DFT results

methylated amorphous SiO2 with 2.8 × 10¹⁴ Si-CH3/cm² and 1.4 × 10¹⁴ OH/cm² (SiOCH model), imidazole adsorbed, 1.45 nm² supercell, gas pressure 10 Pa / transition-state theory on ωB97M-V//r²SCAN+rVV10 (remark: not checked against measurements; one patch of a glass that a learned potential made; the slab may have a lower form) / log10 θeq of the intact molecule at 250 °C, neglecting reactions: -3.7